First-principles data

r2SCAN gives VTi2SiC4 (P3m1) an average volume per atom of 12 A^3/atom.